{"compound": "non-crystalline In–Ga–Zn oxide with [In]:[Ga]:[Zn] = 3:1:1", "system": "O atom (bonded to 4 In; 3.25 Å from the defect) at an O vacancy with one H 2.2 Å away (charge -1; as H on metal; the missing O was bonded to 2 In and 1 Zn; the metals nearest to the vacant site are In at 1.6 Å, Zn at 1.7 Å, In at 2.4 Å, Ga at 3.3 Å and In at 3.5 Å)", "method": "r2SCAN", "remark": "not checked against measurements; a learned potential made the glass; it may ionize in a larger cell; metals trap two of the electrons, and in HSE06 such forms are almost never as stable as charge +1; without the cell's charged background, about 0.2 eV higher per unit of positive charge; with the core hole its sign may differ", "initial-state O 1s binding energy relative to the average for oxygen in the defect-free film [eV]": 0.06, "initial-state contribution to the O 1s binding energy shift, referenced to the same atom with no defect present [eV]": -0.09}
{"compound": "HO₂⁻ cleavage of the Si–N bond in Si(OH)F₂–NHSiH₃ (Si3N4 cluster model) in aqueous solution, without O–O bond scission", "system": "microsolvated by 3 extra waters, 1 mol/L etchant, associative route", "method": "r2SCAN-D4/SMD//B3LYP-D4", "remark": "this method missed its lab check; in ωB97M-V/SMD it lies below a neighboring minimum, so is no barrier from that side", "TS2 free energy referenced to the free reactants (H-transfer step, T = 25 °C) [kJ/mol]": -13.5, "TS4 Gibbs energy ΔG referenced to the separate reactants at 25 °C (Si–N bond rupture) [kJ/mol]": -2.6}
{"compound": "Si₃N₄ on the polar planes of GaN", "system": "Si atom (bonded to 4 N at 1.70 to 1.80 Å; 1.8 Å from the defect's centre; 2.6 Å into the amorphous Si3N4 from the interface at the Ga face (0001) of GaN) at an N dangling bond (backed by two Si) (charge -1; 3.2 Å into the amorphous Si3N4 from the interface at the Ga face (0001) of GaN) in a stack", "method": "HSE06 ΔSCF", "remark": "atoms' shifts narrowly missed their lab check; one small model of the interface; the defect has rebonded away from its first site; the frozen core made Si's shifts 12% too large in test molecules", "Si 2p BE shift vs. the same atom without the defect [eV]": -0.83}
{"compound": "gaseous Mo(NtBu)2Cl", "system": "name: bis(tert-butylimido)chloromolybdenum", "method": "G0W0@ωB97X-D3(BJ)//ωB97X-D3(BJ)", "remark": "not checked against measurements", "vertical ionization energy from occupied level 13 (counted from the HOMO, degenerate levels as one) [eV]": 15.4, "vertical ionization energy from occupied level 14 (counted from the HOMO, degenerate levels as one) [eV]": 15.7, "vertical ionization energy from occupied level 15 (counted from the HOMO, degenerate levels as one) [eV]": 17.9, "vertical ionization energy from occupied level 16 (counted from the HOMO, degenerate levels as one) [eV]": 22.5, "vertical ionization energy from occupied level 17 (counted from the HOMO, degenerate levels as one) [eV]": 23.0, "vertical ionization energy from occupied level 18 (counted from the HOMO, degenerate levels as one) [eV]": 23.7}
{"compound": "2H-WSe2", "space_group": "P63/mmc", "system": "Nb on W's site next to P on Se's site, 2H polytype, at the measured lattice, charge 0, Cs symmetry, local vibrational mode: the 3rd highest of 3, mainly a stretch of W-P", "method": "RPBE", "harmonic vibrational wavenumber [cm^-1]": 347}
{"compound": "m-zirconia", "system": "F-Sr pair (FO–SrZr), charge -1, on the O site with 3 Zr at 2.05 to 2.16 Å, atom: Sr with 6 O at 2.28 to 2.45 Å and 1 F at 2.31 Å, part of the defect", "method": "PBEsol ΔSCF on r2SCAN geometries", "remark": "such values missed their lab check, which had only other elements", "ΔE_B(Sr 3d) relative to Sr_Zr (q = -2) [eV]": 0.44}
{"compound": "a-GaZnO (Ga:Zn = 5:1)", "system": "O atom (neighbours Ga at 1.80 Å (which has 4 O), Ga at 1.84 Å (3 O); 2.34 Å from the defect) at an O vacancy (charge 0; the missing O was bonded to 3 Ga; nearest metals Ga at 1.2 Å, Ga at 1.7 Å, Ga at 2.6 Å, Ga at 3.1 Å and Ga at 3.1 Å), 1 eV smearing, energy calibration from the experimental ZnO peak position", "method": "r2SCAN with half a core hole", "remark": "such values missed their lab check; a learned potential made the glass; includes a lasting rearrangement of the glass", "O K-edge absorption threshold (taken at a cross-section of 0.25 Mb) [eV]": 531.56, "O K-edge absorption centroid position in the 528–548 eV window [eV]": 538.67, "O K-edge XAS peak position (1st of 4 peaks) [eV]": 532.9, "energy of the 2nd of 4 peaks in the O K-edge XANES [eV]": 537.5, "O K-edge absorption peak energy (3rd of 4 peaks) [eV]": 542.5, "4th peak energy in O K-XANES (of 4 peaks) [eV]": 546.8}
{"compound": "Ge(111), with one H on each top Ge atom", "system": "ordered monolayer of the alkyne C10H18 (Ge-H* + R-C≡CH → Ge-CH=CHR*, R = octyl)", "method": "BEEF-vdW on rev-vdW-DF2 geometries", "remark": "this kind of calculation missed its lab check", "molecular surface concentration (3.61 or 4.81, whichever has the lower energy per molecule) [molecules/nm²]": 4.81}
{"compound": "alpha-alumina", "space_group": "#167", "system": "C-Y pair (CAl–YAl), charge +1, atom: Y with 6 O at 1.99 to 2.38 Å and 1 C at 3.12 Å, part of the defect", "method": "r2SCAN ΔSCF", "remark": "such values missed their lab check, which had only other elements", "ΔE_B(Y 3d) relative to Y_Al (q = 0) [eV]": 0.29, "Y 3d BE shift due to initial-state effects, relative to the Y-on-Al defect at q = 0 [eV]": 0.26, "final-state contribution to the Y 3d core-level shift relative to Y on the Al site in charge state 0 [eV]": 0.03}
{"compound": "hydrolytic Si–N scission mediated by aqueous H₃PO₄ in a SiF₃-NHSi(NH₂)₃ cluster representing silicon nitride", "system": "3 added explicit waters, c(etchant) = 1 mol/L, associative path instead of the lowest path located", "method": "r2SCAN-D4/SMD//B3LYP-D4", "remark": "this method missed its lab check; ωB97M-V's Si-N barriers are far below those from measured etch rates", "ΔG‡ at 25 °C (maximum rise in G from the reactants or any prior minimum) [kJ/mol]": 19.7}
{"compound": "fluorinated m-HfO₂(1̄11), F areal density 18.3 × 10¹⁴ cm⁻²", "system": "ligand transfer F* + AlCl(CH3)2 → Cl* + AlF(CH3)2, which hands Cl to a top Hf atom (originally bonded to 5 F and 3 O), 1.31 nm^2 surface supercell", "method": "ωB97M-V//r2SCAN+rVV10", "remark": "not checked against measurements; the ligand ends on another atom; the starting site has a lower form; the surface is metastable, as it has a lower form", "energy change from the most tightly bound state found to the separated products [eV]": 1.87}
{"compound": "RuTi", "space_group": "#221", "system": "Si diffusion by exchange with a vacancy, replacing ruthenium, with a ruthenium-site vacancy as its partner", "method": "optB86b-vdW on r2SCAN geometries", "remark": "not checked against measurements; a structure wasn't relaxed in its final electronic state", "solute–vacancy binding energy (positive = attractive) [eV]": 0.19}
{"compound": "Sn diffusion along the coincidence interface of Rh(111) with O-terminated α-quartz SiO2(0001)", "system": "matched at 13:4 surface cells, rotated by 13.9°, SiO2 strained by -1.5% and -1.5%", "method": "RPBE", "remark": "the same calculation in r2SCAN missed its lab check; an idealized interface; metastable, as the host can rebuild around the defect", "E(Sn interstitial or interstitialcy) − E(most stable Sn state there) [eV]": 0.87}
{"compound": "SrTiO₃ (amorphous)", "system": "reaction Ti-O + NH3 → Ti-NH2 + H-O of one molecule with one Ti-O bond, single representative site, bond length 1.83 Å, nearest neighbors 5 O for the attacked Ti and 2 Ti and 2 Sr for the leaving O, whose other bonds lie at 90°, 94° and 129° to the breaking bond", "method": "transition-state theory on r2SCAN+rVV10", "remark": "not checked against measurements; a learned potential made the glass; other bonds change too; includes the molecule's move from another atom, where it may react more easily; the attacked bond doesn't fully break; no tunnelling or back reaction", "log₁₀(k_0/s⁻¹) at 25 °C, with the zero-point term absorbed into the prefactor k_0": 15.0, "log₁₀(k_0/s⁻¹) at 400 °C, with the zero-point term absorbed into the prefactor k_0": 13.8, "log₁₀(k_0/s⁻¹) at 900 °C, with the zero-point term absorbed into the prefactor k_0": 13.4}
{"compound": "hafnium nitride", "space_group": "#225", "system": "Cl trapped at a vacancy of Hf, Cl coordinated by 6 N and 4 Hf", "method": "RPBE on rescaled r2SCAN geometries", "remark": "not checked against measurements; the small cell strains the interstitial, raising its energy", "E_b of interstitial Cl to the vacancy (no ZPE, E_b > 0 for attraction) [eV]": 3.56, "trapping energy of interstitial chlorine at the vacancy (positive if trapping is favourable, including r2SCAN zero-point energy) [eV]": 3.58}
{"compound": "cubic gallium arsenide", "system": "substitutional vanadium on the Ga site, ground-state configuration in each charge state", "method": "HSE06", "isotropic elastic dipole in charge state 0 (positive for lattice expansion) [eV]": 1.0}
{"compound": "β-silicon nitride", "system": "substitutional Ag on the Si site (AgSi), charge 0, spin 3/2, about Cs symmetry, nucleus: N with 2 Si at 1.71 Å and 1 Ag at 2.05 Å, 3.07 Å from the atom with the most spin", "method": "HSE06", "spin-up minus spin-down p occupation in the atom's PAW sphere [electrons]": 0.334}
{"compound": "a-Ga₂O₃", "system": "O atom (neighbours Ga at 1.81 Å (which has 4 O), Ga at 1.84 Å (4 O), Ga at 2.03 Å (5 O)), melt-quench model no. 7, without defects, 1 eV smearing, energy calibration from the experimental ZnO peak position", "method": "r2SCAN with half a core hole", "remark": "such values missed their lab check; a learned potential made the glass", "O K-edge absorption threshold (taken at a cross-section of 0.25 Mb) [eV]": 532.56, "O K-edge absorption centroid position in the 528–548 eV window [eV]": 539.59, "O K-edge XAS peak position (1st of 4 peaks) [eV]": 535.0, "energy of the 2nd of 4 peaks in the O K-edge XANES [eV]": 539.1, "O K-edge absorption peak energy (3rd of 4 peaks) [eV]": 542.3, "4th peak energy in O K-XANES (of 4 peaks) [eV]": 547.3}
{"compound": "gaseous Rh(EtCp)Cl2", "method": "ωB97X-D3(BJ)", "electric dipole moment [D]": 8.65}
{"compound": "copper", "space_group": "#225", "system": "(001)[110] shear loading, all other σ_ij = 0", "method": "PBEsol", "remark": "past the first instability in r2SCAN", "Cauchy shear stress at 14% shear strain [GPa]": 9.46}
{"compound": "(100) surface of Si₀.₅Ge₀.₅ in the 2×1 reconstruction with one H at each end of every dimer", "system": "etch step (*Ge)(*Si)(*SiH)Ge(OH) + H2O(g) + H2O(g) → (*Ge)(*SiH)Ge(OH)2 + *SiH + H2O(g) (H2O breaking the Ge-Si back bond, with a second H2O as the proton's relay), at the reacting Ge, whose initial neighbours O, Si, Si and Ge sit at 1.81, 2.40, 2.48 and 2.45 Å, with cleavage of the 2.40 Å bond, lateral cell area 1.22 nm²", "method": "HSE06-D3(BJ)//r2SCAN+rVV10", "remark": "not checked against measurements; one random arrangement of the alloy", "energy of co-adsorption of both molecules prior to reaction (exothermic negative) [eV]": -0.91, "energy of reaction for infinitely separated reactants and products [eV]": 0.43, "final-state energy relative to the separated reactants (products still adsorbed) [eV]": -0.02, "energy required to desorb the volatile reaction product [eV]": 0.45}
{"compound": "a Si dangling bond (backed by three Si) near the interface of HfSiO4 on Si(001)", "system": "0.5 Å into the Si from interface 2, the lower (001) face of Si against HfSiO4, total charge +1, reaction: Si-H → bare Si + H in a nearby bond", "method": "HSE06", "remark": "one path at one site in one model; this method missed its lab check", "E_a,rev [eV]": 0.53}
{"compound": "carbon", "space_group": "#227", "system": "Ir on a lattice site (IrC), in the q = +1 charge state", "method": "HSE06 (partly with r2SCAN force constants) + T-matrix", "remark": "not checked against measurements; from a small supercell, whose images affect the defect strongly", "lowest phonon scattering resonance frequency (sharp or broad) from phase-shift analysis [THz]": 5.0}
{"compound": "Al(CH3)2ClF adsorbed on Al/Ru-terminated RuAl(110)", "method": "rev-vdW-DF2", "remark": "this method missed its lab check; an adsorbate has partly split", "reaction energy of formation from solid aluminum and the gases CH₄, HCl, HF and H₂ [eV]": -2.89}